Q: What does DFT-LDA give for hexagonal MoTaTe4 [No. 187]?
A: The near-Fermi-level density of states (DOS, window half-width ≈ 0.2 eV) is 0.555 states/eV per atom.

Q: What does PBEsol+D3 give for monoclinic Al2Ga2N3Sb [No. 6]?
A: The near-Fermi-level density of states (DOS, window half-width ≈ 0.2 eV) is 0.163 states/eV per atom.

Task: estimate the DFT (PBE) result for sulvanite-type Cu3TaSe4 [P-43m] (-1.5% uniaxial strain along [111]).
Answer: V/N 23 Å^3/atom

Task: estimate the DFT (PBEsol) result for monoclinic CrSiZn [No. 5].
Answer: magnetic moment per atom 0.3 μ_B/atom